DFT results

r2SCAN ΔSCF on r2SCAN+rVV10 geometries predicts that a surface Al atom (bonded to 5 O, and to F of the adsorbate; 2.1 Å below the adsorbate-free surface's top heavy atom) beside intact adsorbed CH2F2 on amorphous Al2O3 with 7.2 OH groups/nm² (adsorbed at a surface density of 0.90 × 10¹⁴ per cm²) (remark: its lab check passed, but had no case like this; one small patch, and a learned potential made the glass; the surface is metastable, as it has a lower form; its calibration, in a metal, may not carry over) has an Al 2p3/2 binding energy (referenced to the vacuum level of the adsorbate-free surface, calibrated to one measured line) of 80.11 eV.